With RPBE ΔSCF on r2SCAN+rVV10 geometries, we obtain for a surface W atom (bonded to 10 W, and to Si of the adsorbate; level with the adsorbate-free surface's top heavy atom) beside reacted SiH2 (split into Si (on W) and 2 × H (on W)) on bare W(110) (coverage 0.88 per nm²) (remark: its lab check passed, but had no case like this; other products may be lower) a W 4f7/2 core-level binding energy relative to EF (calibrated against one experimental peak) of 31.05 eV and a XPS chemical shift of W 4f7/2 from the substrate component of -0.34 eV.